We ran r²SCAN+rVV10 on VSbS4 (C2/m) and found that its total magnetic moment per atom is 0.00 μB/atom.